| Formula | Space group | Case | Theory | Remark | Result |
|---|---|---|---|---|---|
| In<sub>2</sub>GaPSb<sub>2</sub> | #115 | - | B3PW91 | - | calculated energy band gap 0.7 eV |
| Y<sub>3</sub>CuSnS<sub>7</sub> | #173 | (0001) biaxial strain, ε = +1% | DFT-LDA | - | calculated E<sub>g</sub>^dir 1.534 eV |
| BaSrSc<sub>4</sub>S<sub>4</sub>Se<sub>4</sub> | #21 | - | MS2 | doubtful: it includes the strain energy of another functional's geometry | formation energy -1.9 eV per atom |
| InAlPSb | P2221 | - | GGA-PBEsol | doubtful: the gap is so narrow that the bands may be inverted | electron effective mass m* 0.07 m_0 |
| AuCuGa<sub>2</sub>O<sub>4</sub> | #187 | - | SCAN0 | - | calculated energy band gap 2.4 eV |
| HfTi<sub>2</sub>SiC<sub>4</sub> | #156 | - | PET-OMat-S+D3(BJ) (machine-learned potential) | - | formation energy -0.2 eV per atom |
| ordered Zr<sub>0.5</sub>Ti<sub>0.5</sub>V<sub>2</sub> | #216 | - | GGA-PBEsol | - | density 6.264 g/cm^3; average nearest-neighbour interatomic distance 2.668 angstrom; a-axis length 7.137 angstrom; mean distance d<sub>avg</sub> of the 16 nearest atoms from the Ti site 2.992 angstrom |
| Mg<sub>6</sub>La<sub>4</sub>LiAg | #42 | - | HSE06 hybrid DFT | - | mean atomic volume 28 Å³ per atom |
| In<sub>3</sub>GaAs<sub>3</sub>Bi | #160 | - | GGA-PBEsol | - | mean atomic volume 29 Å³ per atom |
| InGa<sub>4</sub>P<sub>3</sub>As<sub>2</sub> | #119 | - | mBEEF | - | formation energy -0.4 eV per atom |
| barium orthogermanate (Ba<sub>2</sub>GeO<sub>4</sub>) | #139 | lattice parameters set to Ba<sub>2</sub>SnO<sub>4</sub> values | HSE06 hybrid DFT | - | calculated E<sub>g</sub>^dir 3.917 eV |
| RbNaZnS<sub>2</sub> | #15 | - | optPBE-vdW | - | calculated E<sub>g</sub>^dir 2.347 eV |